Computed values

| Compound | Space group | System | Theory | Result |
|---|---|---|---|---|
| (0 0 1)-oriented Lu3SnSe2 surface | #71 | - | r2SCAN | specific surface energy 0.7 J m-2 |
| ScPtAl2 | #63 | - | r2SCAN | total magnetic moment per atom 0.0 μ_B/atom |
| (1 0 0)-oriented BaPt2B2 surface | #139 | - | LDA | specific surface energy 1.1 J m-2 |
| LiHf4S7 | R3m | start: PBEsol | G0W0 from PBEsol | G0W0/PBEsol hot-electron lifetime at 2 eV 4.2 fs; electron inelastic mean free path at 2 eV (G0W0 on top of PBEsol) 1.6 nm; τh at 2 eV (G₀W₀, PBEsol starting point) 16.6 fs; inelastic mean free path λh for holes at 2 eV from one-shot GW with a PBEsol starting point 5.3 nm; electron inelastic mean free path at 5 eV (G0W0 on top of PBEsol) 0.7 nm |
| ScSbO4 | Cmmm | - | r2SCAN | mass per unit volume 5.38 g/cm³; crystal binding energy relative to isolated atoms 5.54 eV/atom |
| LaInSb2 | #11 | - | r2SCAN+rVV10 | mean atomic volume 29 Å^3/atom |
| Y2Rh | #225 | - | r2SCAN | total magnetic moment per atom 0.0 μ_B/atom |
| K2Ag2Au | #71 | - | r2SCAN | r2SCAN resistivity of a square wire of width 8 nm at 300 K 23.5 μΩ·cm |